When 3C-SiC (F-43m) with Se on 3.12% of the Si sites (1.5×10²¹ cm⁻³) (periodic array of neutral dopants, at the undoped r2SCAN lattice, site symmetry -43m, no spin-orbit coupling) is calculated with HSE06 on r²SCAN geometries (remark: not checked against measurements; another form is close in energy, and other methods may prefer it), the unfolded spectral weight at the Fermi level is 69 %, the Se character of the band at the Fermi surface is 15 % and the host band weight on the substitution site before doping (at the Fermi surface) is 2.2 %.